DFT results

| crystal | space group | system | theory | remark | result |
|---|---|---|---|---|---|
| FeAs4 | C222_1 | H_i, at the chemical potential limit most favorable to the defect | r2SCAN with HSE06 band edges | - | energy of formation for net charge +1 with the electron chemical potential at the VBM 0.55 eV; energy of formation for net charge -1 with the electron chemical potential at the VBM 3.30 eV |
| Mg2Al2S5 | P-3m1 | N on S's site, site 2d at 1/3 2/3 0.39, in the growth that favours it most | r2SCAN+rVV10 with HSE06 band edges | further charges may be stable | energy of formation for net charge 0 with the electron chemical potential at the VBM 1.98 eV; energy of formation for net charge -1 with the electron chemical potential at the VBM 2.56 eV |
| Mg2C3 | Pnnm | B_C, 2a site at x = 0, y = 0, z = 0, growth conditions giving the lowest defect formation energy | r2SCAN with HSE06 band edges | further charges may be stable | energy of formation for net charge +1 with the electron chemical potential at the VBM 1.41 eV; energy of formation for net charge 0 with the electron chemical potential at the VBM 0.81 eV; energy of formation for net charge -1 with the electron chemical potential at the VBM 1.62 eV |
| CaAs | P-62m | Si_As, Wyckoff site 2e at 0, 0, 0.29, growth conditions giving the lowest defect formation energy | r2SCAN+rVV10 with HSE06 band edges | further charges may be stable | energy of formation for net charge +2 with the electron chemical potential at the VBM 2.48 eV; energy of formation for net charge +1 with the electron chemical potential at the VBM 2.02 eV; energy of formation for net charge 0 with the electron chemical potential at the VBM 2.10 eV; energy of formation for net charge -1 with the electron chemical potential at the VBM 2.54 eV |